## Ga-substituted Si3Ge (P-4m2, 1.56% of Ge atoms replaced, dopant density 1.9×10²⁰ cm⁻³), ordered alloy, neutral dopants in a periodic supercell, undoped r2SCAN lattice parameters, without SOC
DFT (r2SCAN) results
remark: the same calculation in HSE06 missed its lab check
optical effective mass along c (undoped host with as many holes in rigid bands): 0.312 m_e
optical effective mass perpendicular to c (undoped host with as many holes in rigid bands): 0.317 m_e